Simulation summary

| compound | symmetry | case | theory | result |
|---|---|---|---|---|
| Sb2Po2Se | P-3m1 | - | r2SCAN+D4 | average volume per atom 32.7 Å3/atom |
| Na3InSnVO6 | C2 | start: HSE06 | G₀W₀@HSE06 | bandgap from single-shot GW on top of HSE06 1.93 eV; smallest direct QP gap between same-spin bands from one-shot GW on HSE06 2.04 eV; exchange splitting of the conduction band minimum from G0W0 on top of HSE06 0.00 eV; energy separation between spin-up and spin-down valence band maxima from one-shot GW on HSE06 0.00 eV |
| Ba3YN3 | C2/m | - | r²SCAN | formation energy from the elements -0.90 eV/atom |
| lanthanum dialuminide | I41/amd | - | r²SCAN | modulus of rigidity (G) 47 GPa; Young's modulus 114 GPa |